- K2Ge2Se5 (P2_1/c): r2SCAN+rVV10 E_form -0.79 eV per atom